Tl2SbBr5 [C2] by r²SCAN+rVV10 => density of states effective mass for electrons 3.2 m₀, effective density of states at the conduction band edge at room temperature 1.4e+20 cm^-3, energy separation to the next conduction band 1.28 eV, effective mass of holes 0.98 m₀, mdh* 2.7 m₀, hole effective density of states (Nv) at room temperature 1.1e+20 cm^-3